DFT results

ordered KLiSe0.5Te0.5 (#99), [110] axis strained by +2.4%, remaining dimensions unchanged by HISS (remark: without LO-TO splitting) -> highest optical phonon frequency at Γ 347 1/cm
ZrIr2Pd intermetallic (#123), in the unit cell of ZrIr2Ni by HSE06 -> wavenumber of the lowest-lying optical phonon at the Brillouin zone centre (negative if imaginary) 148.0 1/cm
TaNiCo2Cu2 intermetallic (#44) by PBEsol -> bulk modulus B0 224 GPa
yttrium niobium oxide YNbO4 (#13), [100] axis strained by +2.4%, remaining dimensions unchanged by r²SCAN -> wavenumber of the lowest-lying optical phonon at the Brillouin zone centre (negative if imaginary) 134.3 1/cm
L12 Fe3Ga (Pm-3m), +2% biaxial strain in the (001) plane, other dimensions held by HSE03 -> wavenumber of the lowest-lying optical phonon at the Brillouin zone centre (negative if imaginary) 174.6 1/cm
MgHfGa6 intermetallic (#123) by r2SCAN+D3(BJ) -> DOS within ~0.2 eV of EF 0.322 states/eV per atom
hafnium zirconium titanium selenide HfZrTiSe6 (#149), at 0.5 GPa by HSE06+D3(BJ) -> calculated bandgap energy 0.30 eV
ordered CuGa0.5Al0.5O2 (#58) by PET-OMAD-S (machine-learned potential) (remark: without LO-TO splitting) -> highest optical phonon frequency at Γ 766 1/cm
ilmenite-type ZnSnO3 (R-3), +3% biaxial strain in the (0001) plane by r²SCAN -> atomic volume 11.8 Å³ per atom
TaTiSi (P-62m) by PET-OMat-S (machine-learned potential) -> formation energy -0.63 eV per atom
Co5Pd intermetallic (#164), at 10 GPa by MVS -> DOS within ~0.2 eV of EF 0.959 states/eV per atom, spin polarisation near the Fermi level -73.14 %, largest local magnetic moment (spin contribution) 1.935 μ_B
Ca2SnGeTe4 (P2/m) by r²SCAN -> atomic volume 31.5 Å³ per atom
AlMo5 intermetallic (#65) by PET-OMat-S (machine-learned potential) -> G_Hill 80.63 GPa, Young's modulus (Voigt–Reuss–Hill average) 214.5 GPa, Poisson's ratio νH in the Hill approximation 0.330, vL (polycrystal) 5.948 km s⁻¹, speed of sound (shear waves, polycrystal) 2.996 km s⁻¹, Debye temperature (elastic) 400.2 K
Cd2Sn2AsSb3 (C2), +3% uniaxial strain along [100] by PBEsol -> wavenumber of the lowest-lying optical phonon at the Brillouin zone centre (negative if imaginary) 34.59 1/cm
Si (#12), [100] axis strained by +2%, remaining dimensions unchanged by r²SCAN -> average nearest-neighbor distance ⟨dNN⟩ 2.349 angstrom, minimum first-shell coordination distance d_min of Si 2.320 angstrom, first-shell Si bond distance (max.) 2.438 angstrom
MgRhCu2 intermetallic (#139) by LDA -> atomic volume 12.8 Å³ per atom